| Compound | Symmetry | Functional | Magnetic moment [μB per atom] |
|---|---|---|---|
| Ca2NiIr3Ge4 | P-4m2 | DFT (r2SCAN) | 0.0 |
| VCrRuGa | #216 | DFT (r2SCAN) | 0.5 |
| Tl9CeTe6 | #87 | r2SCAN+rVV10 | 0.1 |
| Ca5LaIn4 | #123 | DFT (r2SCAN) | 0.0 |
| GdMg2Ag | #225 | DFT (r2SCAN) | 0.0 |
| MgMn2Se3 | #71 | DFT (r2SCAN) | 0.0 |
| Ti4CrSi3 | #140 | DFT (r2SCAN) | 0.0 |
| C18H12CuS12 | P-1 | r2SCAN+rVV10 | 0.0 |
| LiCrGe2O6 | #15 | r2SCAN+U | 0.3 |
| FeRhIr2 | Pmm2 | DFT (r2SCAN) | 0.0 |
| AuRhTeO6 | #163 | DFT (r2SCAN) | 0.0 |
| PbCeAuTe3 | P21/m | r2SCAN+rVV10 | 0.0 |
| Mg2V4O9 | C2/c | r2SCAN+U | 0.4 |
| NbTe2 (niobium(IV) telluride) | #42 | r2SCAN+rVV10 | 0.3 |
| VS2 (vanadium(IV) sulfide) | #119 | DFT (r2SCAN) | 0.3 |
| K2Ca2OsO6 | #12 | DFT (r2SCAN) | 0.0 |